Crystal  Method  Result
P63/mmc Ti2GaN(0001) on P4/mmm TlAlF4(001)  r2SCAN+rVV10  minimum atom–atom distance between film and substrate 2.68 Å; interface dipole barrier 1.30 eV
monoclinic Ba₂Bi₂O₅(100) with a tetragonal CuMnAs(100) overlayer  r2SCAN+rVV10  minimum atom–atom distance between film and substrate 1.91 Å; interface dipole barrier 1.09 eV
P63/mmc PtSn(10-11) on P4mm PbTiO3(100)  r2SCAN+rVV10  minimum atom–atom distance between film and substrate 2.16 Å; interface dipole barrier 0.890 eV
tetragonal SrWO₄(001) with a cubic ZrRu(110) overlayer  r2SCAN+rVV10  minimum atom–atom distance between film and substrate 2.05 Å; interface dipole barrier 1.01 eV
tetragonal CaMoO₄(001) with a tetragonal Fe₂B(001) overlayer  r2SCAN+rVV10  minimum atom–atom distance between film and substrate 1.88 Å; interface dipole barrier 0.632 eV
orthorhombic Ag₂SO₄(001) with a cubic Si(111) overlayer  r2SCAN+rVV10  minimum atom–atom distance between film and substrate 1.74 Å
trigonal PtS₂(0001) with a hexagonal Hf(0001) overlayer  r2SCAN+rVV10  minimum atom–atom distance between film and substrate 2.43 Å; interface dipole barrier -0.628 eV
SiC(110) [F4̄3m] with a rhombohedral Sb(0001) overlayer  r2SCAN+rVV10  minimum atom–atom distance between film and substrate 2.21 Å; interface dipole barrier -0.464 eV
Im-3m Ta(110) on Pnma BaCu2Se2(100)  r2SCAN+rVV10  minimum atom–atom distance between film and substrate 2.53 Å; interface dipole barrier 0.0963 eV
cubic CuI(100) with a face-centered cubic Rh(100) overlayer  r2SCAN+rVV10  minimum atom–atom distance between film and substrate 2.53 Å; interface dipole barrier -0.356 eV
orthorhombic Ag₃PS₄(100) with a rhombohedral Ni₃Se₂(101̄1) overlayer  r2SCAN+rVV10  minimum atom–atom distance between film and substrate 2.21 Å; interface dipole barrier -0.649 eV
matlockite-type CaHBr(001) with a face-centered cubic Au(100) overlayer  r2SCAN+rVV10  minimum atom–atom distance between film and substrate 3.14 Å; interface dipole barrier 0.643 eV
trigonal Si₃N₄(101̄0) with a cubic ScPt(110) overlayer  r2SCAN+rVV10  minimum atom–atom distance between film and substrate 2.03 Å; interface dipole barrier -0.727 eV
anti-K2NiF4-type Ca₄P₂O(001) with a body-centered cubic Nb(100) overlayer  r2SCAN+rVV10  minimum atom–atom distance between film and substrate 2.93 Å; interface dipole barrier 2.25 eV
Pbam Ti9Se2(010) on P63mc AlN(10-10)  r2SCAN+rVV10  minimum atom–atom distance between film and substrate 2.02 Å; interface dipole barrier 0.500 eV
Im-3m Nb(111) on P-3m1 BaMg2Sb2(0001)  r2SCAN+rVV10  minimum atom–atom distance between film and substrate 2.87 Å; interface dipole barrier 0.668 eV
tetragonal Li₂CN₂(101) with a body-centered cubic Na(110) overlayer  r2SCAN+rVV10  minimum atom–atom distance between film and substrate 2.64 Å; interface dipole barrier 1.14 eV
P21/c MoO2(010) on I41/amd Mg2NF(001)  r2SCAN+rVV10  minimum atom–atom distance between film and substrate 1.70 Å; interface dipole barrier 2.53 eV
B3 AlSb(110) with a hexagonal WC(101̄0) overlayer  r2SCAN+rVV10  minimum atom–atom distance between film and substrate 1.95 Å; interface dipole barrier 1.39 eV
rhombohedral NaHF₂(011̄2) with a cubic Cu₃Au(100) overlayer  r2SCAN+rVV10  minimum atom–atom distance between film and substrate 2.32 Å; interface dipole barrier 1.11 eV
zircon-type HfSiO₄(101) with a monoclinic Ni₃Sn₄(100) overlayer, coincidence cell 2  r2SCAN+rVV10  minimum atom–atom distance between film and substrate 1.90 Å; interface dipole barrier 0.562 eV
Fm-3m Au(111) on R-3c InF3(11-20), fit 3  r2SCAN+rVV10  minimum atom–atom distance between film and substrate 2.32 Å; interface dipole barrier -1.51 eV
half-Heusler TaRuSb(100) with a face-centered cubic Pt(100) overlayer  r2SCAN+rVV10  minimum atom–atom distance between film and substrate 2.58 Å; interface dipole barrier 1.92 eV
orthorhombic LaYO₃(110) with a rhombohedral Ti₅Al₂C₃(0001) overlayer  r2SCAN+rVV10  minimum atom–atom distance between film and substrate 2.07 Å; interface dipole barrier 4.16 eV